Compound  Symmetry  Case  Method  Calculated E_g (direct) [eV]
YLuSc2O6  P-3m1  -  HSE06 hybrid DFT  4.860
H6Rb2Si  Fm-3m, no. 225  (111) plane strained biaxially by -3%, remaining dimensions unchanged  DFT (PBEsol)  2.564